DFT results

We ran DFT (r2SCAN) on Hf2ZrNbN4 (Pmmm) and found that its ΔEf is -1.79 eV per atom.
We ran PET-OMAD-S (machine-learned potential) on TaNb2MoP4 (P3m1) and found that its bulk modulus is 189 GPa.
When In3Ga3Sb2P4 (Cm) ((001) in-plane biaxial strain of +0.8%) is calculated with DFT-PBEsol, the lowest zone-center optical phonon frequency (negative if imaginary) is 30.94 cm-1.
When ZrIn3 (I4/mmm) (+1.2% biaxial strain in the (001) plane) is calculated with DFT (LDA), the atomic volume is 21.3 Å³/atom.
We ran PET-OMat-S (machine-learned potential) on MnSc2S2Se2 (P1) and found that its atomic volume is 27.4 Å³/atom.
When CaMgPH (R-3m) is calculated with SevenNet-l3i5 (machine-learned potential), the bulk modulus is 50 GPa.
When Hf2VW (Fm-3m) is calculated with DFT (r2SCAN), the average vF is 3.864 10⁵ m/s and the DOS spin polarization near EF is 28.09 %.
We ran DFT-PBEsol on Hg2Zn4TeSSe4 (C2) and found that its atomic volume is 24.6 Å³/atom.
When KGaSnSeS3 (P1) is calculated with HSEsol, the calculated E_gap is 3.03 eV.
We ran r2SCAN+D3(BJ)-ATM on NaYAs2O7 (C2) (uniaxial ε_[100] = +2%, ε⊥ = 0) and found that its direction-averaged optical dielectric constant is 2.880 and its orientationally averaged refractive index in the long-wavelength limit is 1.697.
We ran SevenNet-l3i5 (machine-learned potential) on Ti4InO2S (P-6m2) (remark: without LO-TO splitting) and found that its highest optical phonon frequency at Γ is 516 cm-1.
When Ca4Zn2NiRu3 (Cm) is calculated with DFT (LDA) (remark: doubtful: it includes the strain energy of another functional's geometry), the alloy formation enthalpy from the Immm parent compounds Ca2ZnNi2 and Ca2ZnRu2 is 32.4 meV/atom.
We ran DFT-PBEsol on Zr3Ga (Pm-3m) and found that its atomic volume is 19.8 Å³/atom.
We ran hybrid DFT (HSE06) on MgPt2Al (P4/mmm) (remark: without LO-TO splitting) and found that its highest optical phonon frequency at Γ is 360 cm-1.
We ran DFT (r2SCAN) on Rb3BAs2 (C2/c) (applied [001]–[010] shear of +1.8%) (remark: without LO-TO splitting) and found that its highest optical phonon frequency at Γ is 992 cm-1.
We ran DFT-PBEsol on CuAgB2S2Se2 (C2) ((010) in-plane biaxial strain of +0.8%) (remark: without LO-TO splitting) and found that its highest optical phonon frequency at Γ is 642 cm-1.